Hg3RbK2Bi2 [P3m1] / HSE06 / theoretical band gap: 0.00 eV